Calculated properties

According to ωB97X-D3(BJ), gaseous Cr(C2Me2)(CO)4⁺ (doublet, cation of: (2-butyne)tetracarbonylchromium) has a stockholder (Hirshfeld) charge on Cr of 0.38 e, a Hirshfeld charge on the 2-butyne ligand of 0.19 e, a least positive Hirshfeld partial charge among the CO ligands of 0.07 e, a Hirshfeld charge of the most positive CO ligand of 0.15 e, a Hirshfeld spin on Cr of 0.84 and a Hirshfeld spin population on the 2-butyne ligand of -0.02.